With PBE0-D3(BJ)/SMD//B3LYP-D4, we obtain for the cleavage of the Hf–O bond by HF in water for the Hf(OH)F2-OHf(OH)3 cluster model of HfO2 (3 additional explicit waters, etchant concentration 1 mol/L, via initial coordination of the entering group to the metal) (remark: this method missed its lab check; the metal has fewer neighbors than in many solids, so may react far more easily than its film; the metal may hold too few waters; ωB97M-V's barriers on metals are below measured ones; forms with a further bridge, which can be much lower, were left out) a Gibbs energy barrier at 25 °C (largest rise from the reactants or any minimum reached first) of 57.7 kJ/mol and a log10 of the Eyring rate per bond in s⁻¹ (25 °C, 1 mol/L of etchant) of 2.7.

Calculations on substitutional Ca on the Ga site paired with substitutional Li on the Ga site in β-gallium(III) oxide [C2/m] (charge -2, spin 1/2, on the Ga site with 4 O at a mean 1.84 Å and the Ga site with 6 O at a mean 2.00 Å, about C1 symmetry, nucleus: Ga with 4 O at 1.78 to 1.89 Å, 3.01 Å from the atom with the most spin) with r2SCAN on HSE06 geometries yield a net spin on the atom (in its Voronoi cell) of -0.002 electrons.

With LDA on r2SCAN+rVV10 geometries, we obtain for a short-circuited RuAl(110)/Hf0.5Zr0.5O2(001)/RuAl(110) capacitor with a ferroelectric Pca2_1 film (8 cation planes thick, ordered alloy, CsCl-type RuAl strained to fit the film, abrupt single-domain model, polarization counted from cubic fluorite, with 1/2 O added and 1/2 H added for each outermost cation at its top interface, polarized away from the top interface) (remark: not checked against measurements; includes any change in the interface's reconstruction) an energy change from the stoichiometric interface (relative to O2 and H2 at 0 K, uncorrected) of -4.59 eV per OH added.

Calculations on aniline/Ni(100) (clean surface) (non-dissociative adsorption, θ = 1.04 nm⁻²) with r2SCAN+rVV10 yield a shortest bond from adsorbate C to surface Ni of 1.97 Å, a shortest bond from adsorbate N to surface Ni of 2.03 Å, a largest change in C-C bond length on adsorption of 0.062 Å and a largest change in C-N bond length on adsorption of 0.051 Å.